Computed values

Task: estimate the r2SCAN+rVV10 result for a (101̄0)-oriented slab of zirconium mononitride (thickness ≈ 8 Å).
Answer: density of states within about 0.2 eV of the Fermi level 0.360 states/eV per atom

Q: What does PET-OMAD-S (machine-learned potential) give for SiGe (Pmma)?
A: The formation energy is 0.01 eV per atom.